* rhombohedral bismuth triselenide, iridium dopant on a bismuth site, chemical potentials referenced to the elemental phases: r2SCAN+rVV10 with HSE06 band edges (remark: not checked against measurements) formation energy with the Fermi level at midgap 1.25 eV, q minimizing the formation energy E_f(q) at EF = Eg/2 above the VBM 0.00 e
* ordered Mg0.5Zn0.5Se in No. 115, titanium dopant on a magnesium site, chemically ordered alloy, elemental reservoirs (Δμi = 0 for all species): r2SCAN+rVV10 with HSE06 band edges (remark: not checked against measurements) formation energy with the Fermi level at midgap 0.88 eV, q minimizing the formation energy E_f(q) at EF = Eg/2 above the VBM 1 e
* zircon-type ZrSiO4, titanium interstitial, chemical potentials referenced to the elemental phases: r2SCAN with HSE06 band edges (remark: a lower state may be missing; an unsure finite-size correction; not checked against measurements) formation energy with the Fermi level at midgap 0.86 eV, q minimizing the formation energy E_f(q) at EF = Eg/2 above the VBM 3 e
* α-calcium difluoride, rhenium dopant on a calcium site, chemical potentials referenced to the elemental phases: rev-vdW-DF2 with HSE06 band edges (remark: not checked against measurements) formation energy with the Fermi level at midgap 9.91 eV, q minimizing the formation energy E_f(q) at EF = Eg/2 above the VBM 1 e